Simulation summary

SnSi2CGe2 in P3m1, trigonal, under biaxial strain of -2% in the (0001) plane by DFT-r2SCAN → theoretical VBM–CBM gap 0.00 eV
CdCl2 in P-3m1 by PBE+D3 → theoretical VBM–CBM gap 3.52 eV [experiment: CdCl2 (phase not stated): band gap = 6.7 eV (35 K, approximate, onset of interband transition above exciton peak, reflectance)]
PbSrP in P-6m2, hexagonal by DFT (LDA) → theoretical VBM–CBM gap 0.00 eV
NaSbO3 in Cmcm by r2SCAN+D3(BJ) → theoretical VBM–CBM gap 1.74 eV [experiment: NaSbO3 (ilmenite, R-3): band gap = 3.6 eV]
PtTiSi4 in R-3m, rhombohedral by DFT (LDA) → theoretical VBM–CBM gap 0.00 eV
PbTiSr2O6 in P4/mmm, tetragonal, lattice fixed to that of Ba2TiPbO6 by DFT (LDA) → theoretical VBM–CBM gap 0.00 eV
Nb2SrBa3O9 in P-3m1, trigonal, uniaxially strained by -1% along [0001] by DFT-PBE → theoretical VBM–CBM gap 2.93 eV
Zn2SSe in P3m1, trigonal by rev-vdW-DF2 → theoretical VBM–CBM gap 0.00 eV